Computed values

crystal & symmetry & theory & result \\
\hline
Br$_3$HSc$_2$ & C2/m & r²SCAN+rVV10 & volume 23.4 Å^3/atom \\
AgPd$_2$Y$_3$ & P4/mmm & r2SCAN meta-GGA & shortest Y–Pd distance 3.02 angstrom; shortest Y–Ag distance 3.13 angstrom \\